Within PBE, tetragonal Sc₄InN₅ (space group I4/mmm, No. 139) is found to have a formation energy from the elements of -1.42 eV atom⁻¹.
Within PBE0@PBE, a nanosheet of Mo₄SeS₃Te₄ (remark: doubtful) is found to have an E_vac − E_CBM of 3.95 eV.
Within PBEsol, the (112̄0) facet of hexagonal MnCo (space group P6̄m2, No. 187) (6.1 Å film) (remark: doubtful) is found to have a work function φ of 4.52 eV.
The (101) facet of tetragonal CoNiSi₄ (space group P4/mmm, No. 123) (12.3 Å film) was studied in PBE (remark: doubtful: it includes the strain energy of another functional's geometry), where its surface energy σ equals 1.31 J m⁻².
Within PBEsol, a neutral vacancy on the antimony sublattice in indium monoantimonide (InSb) (32-atom cell, Sb-rich) (remark: doubtful) is found to have a formation enthalpy of 2.39 eV.
Within revPBE, ScCu2 (space group I4/mmm) is found to have an average DOS within approximately ±0.4 eV of the Fermi level of 0.397 states/eV per atom.
The (112̄0) facet of trigonal CuZnS₂ (space group P3m1, No. 156) (5.5 Å film) was studied in PBE, where its work function φ equals 5.88 eV.
The (010) facet of orthorhombic FeCoB₂ (space group Amm2, No. 38) (7.2 Å film) was studied in PBE, where its surface energy σ equals 3.20 J m⁻².